| Compound | Space group | Theory | Remark | Result |
|---|---|---|---|---|
| ordered Mo$_{0.25}$W$_{0.75}$O$_{3}$ | Pm | HSE06 | - | highest Gamma-point phonon wavenumber of the calculated cell 1077 cm⁻¹ |
| Y$_{2}$Se$_{3}$ (diyttrium triselenide) | Fddd | PET-OMAD-S (machine-learned potential) | - | highest Gamma-point phonon wavenumber of the calculated cell 226.7 cm⁻¹ |
| SrCu2Ga | C2/m | MACE-MPA-0 (machine-learned potential) | - | highest Gamma-point phonon wavenumber of the calculated cell 208.6 cm⁻¹ |
| ordered GaAs$_{0.75}$P$_{0.25}$ | Amm2 | r2SCAN | - | highest Gamma-point phonon wavenumber of the calculated cell 360.9 cm⁻¹; E$_{mix}$ (ref. GaAs and GaP, both P42/mnm) 5.688 meV atom⁻¹ |
| ordered In$_{0.25}$Ga$_{0.5}$Al$_{0.25}$As | Amm2 | MACE-MPA-0 (machine-learned potential) | - | highest Gamma-point phonon wavenumber of the calculated cell 319.1 cm⁻¹; E$_{mix}$ (ref. In$_{3}$AlAs$_{4}$ and Ga$_{3}$AlAs$_{4}$, both Amm2) 17.14 meV atom⁻¹ |
| HgPbS$_{2}$ | C2/m | LDA | - | highest Gamma-point phonon wavenumber of the calculated cell 233.4 cm⁻¹ |
| ordered Cd$_{0.25}$Hg$_{0.75}$Te$_{0.25}$Se$_{0.75}$ | Cm | r2SCAN | - | highest Gamma-point phonon wavenumber of the calculated cell 178.1 cm⁻¹; E$_{mix}$ (ref. CdHg$_{3}$Se$_{4}$ and CdHg$_{3}$Te$_{4}$, both I$\bar{4}$2m) 6.131 meV atom⁻¹ |
| ordered RbVBr$_{2.5}$Cl$_{0.5}$ | Amm2 | PBEsol | not the ground state | highest Gamma-point phonon wavenumber of the calculated cell 304.9 cm⁻¹; highest spin moment of any atom 2.518 μ_B; E$_{mix}$ (ref. RbVBr$_{3}$ and RbVCl$_{3}$, both P63/mmc) 5.577 meV atom⁻¹ |